We ran PBEsol on Mg2O5Sc2 (space group P63/mmc) (ε_[1-100] = -1.5%, uniaxial) and found that its E(ε) − E(0) is 1.291 meV/atom and its uniaxial stress (tension positive) is -2.072 GPa. When CoNiSb4V2 (space group P312) is calculated with PBEsol (remark: doubtful: it relaxed to a cell whose proportions differ from the given one's by over 8%), the cell volume per atom is 17.8 Å³/atom. We ran PBEsol on Cd3HgZn6S10 (space group Pm) and found that its formation enthalpy is -0.66 eV per atom. When Al3GeIr4Rh4Zn4 (space group P-42m) is calculated with r2SCAN+SOC, the electronic DOS in a window of about ±0.4 eV centered on the Fermi energy is 0.223 states/eV per atom.